Calculated properties

BaLa<sub>2</sub>Ir (R3m) | DFT-LDA | volume 36.5 Å³ per atom
YZr<sub>2</sub>Rh<sub>3</sub> (P4/mmm) | DFT-LDA | density of states within about 0.4 eV of the Fermi level 0.809 states/eV per atom
MgZrIrRh (F-43m) | r2SCAN meta-GGA | phonon-limited resistivity at 300 K 9.4 μΩ cm
YTl<sub>2</sub>BiSeS<sub>3</sub> (Pm) | DFT (PBEsol) | bulk modulus 47 GPa
In<sub>3</sub>B<sub>4</sub>P<sub>4</sub>As<sub>3</sub> (R3m) | PET-OMat-S (machine-learned potential) | formation energy 0.11 eV per atom
Hf<sub>2</sub>CN (P6<sub>3</sub>/mmc) | r2SCAN meta-GGA | density 12.84 g/cm³ | mean distance to the nearest neighbour 2.300 Å | lattice constant a 3.236 Å | lattice constant c 10.93 Å | mean distance from the Hf site to its 6 nearest neighbours 2.314 Å
Al<sub>2</sub>PSb (Pmc2<sub>1</sub>), -1% equibiaxial strain in (001) | r2SCAN meta-GGA | energy relative to the unstrained cell 2.516 meV/atom | mean in-plane stress, positive in tension -1.658 GPa
Ga<sub>3</sub>InS<sub>6</sub> (R3) | r2SCAN+D3(BJ) | electron effective mass 0.10 electron masses
HfRh<sub>2</sub>Pt (P4/mmm) | DFT (PBEsol) | volume 15.1 Å³ per atom
PtZnSi (F-43m) | DFT-LDA | volume 15.8 Å³ per atom
Y<sub>2</sub>Pd<sub>4</sub>AlGa<sub>3</sub> (Amm2) | r2SCAN meta-GGA | formation energy -0.85 eV per atom
TiSnPtSe<sub>6</sub> (P312), P = 6 GPa | rVV10 | lowest optical phonon at the zone centre (negative if imaginary) -50.73 cm⁻¹